{"compound": "N1 V2", "space_group": "P-31m", "system": "vacancy-assisted Cd migration, substitutional on the V site, paired with a V vacancy, chemical potentials limited by the elemental phases or spontaneous vacancy formation, competing compounds neglected", "method": "RPBE on r2SCAN geometries", "remark": "the same calculation in r2SCAN missed its lab check; diffusion in real samples may be far faster", "Ea for diffusion, equilibrium cv, V-rich [eV]": 4.67, "Ea for diffusion, equilibrium cv, N-rich [eV]": 3.39}
{"compound": "wurtzite GaN", "system": "Zn-In pair (Zn_Ga–In_Ga), charge 0, spin 1/2, about Cs symmetry, nucleus: Ga with 4 N at 1.94 to 1.96 Å, 1.94 Å from the atom with the most spin", "method": "DD-PBE0 on HSE06 geometries", "remark": "the isotropic part lacks core polarization", "Fermi contact term for ⁶⁹Ga [MHz]": -62.9, "⁶⁹Ga anisotropic hyperfine parameter b (A∥ = a + 2b) [MHz]": -0.89}